Calculated properties

[DFT-PBE] TmPt2Sn (space group P63/mmc): formation enthalpy = -1.00 eV/atom
[r2SCAN+U] Cr2OsO6 (space group P42/mnm): mass density = 7.10 g/cc
[HSEsol] LiSn2Cl5 (space group P1): volume per atom = 26.1 Å3/atom
[r2SCAN+rVV10] Na2CuBe3As3 (space group Imm2): net magnetic moment μ = 0.00 μ_B/atom